| Formula | Symmetry | Method | Mean interband ε2 from 800 to 2500 nm |
|---|---|---|---|
| Ta6W5Ir | Immm | r2SCAN | 44 |
| tetragonal ZrTi2Ga4 | I4/mmm, tetragonal | r2SCAN | 22 |
| tetragonal HfTaMo | I4mm, tetragonal | r2SCAN | 38 |
| tetragonal La4Pd2O | I4/mmm, tetragonal | r2SCAN | 24 |
| monoclinic La2IrSi | P2_1/m, monoclinic | r2SCAN | 28 |
| tetragonal MgZn4Ga4 | I4/mmm, tetragonal | r2SCAN | 76 |
| hexagonal Mo4ZnAlC2 | P-6m2, hexagonal | r2SCAN | 28 |
| orthorhombic MgNiIn2 | Cmcm, orthorhombic | r2SCAN | 32 |